DFT results

compound, system, theory, piezoelectric tensor component e33 at fixed internal coordinates [C m⁻²], e33^int [C m⁻²], C33 at fixed internal atomic coordinates [GPa]
"Ca and Zr co-doped wurtzite AlN (4.17% and 4.17% of cation sites, respectively)", "no applied stress, one SQS realization with cell contents Al44Ca2Zr2N48, uniformly poled (one domain)", r²SCAN+rVV10, -0.46, 2.18, 439
"polar orthorhombic (Pca21) ZrO2 with Y on 3.12% of the cation sites, Ga on 3.12% of the cation sites and compensating vacancies on 1.56% of the O sites", "stress-free, one quasi-random Zr30YGaO63 cell, single domain, axis 1 the long one and 3 along the polarization as counted from fluorite", r²SCAN+rVV10, 0.62, -1.97, 426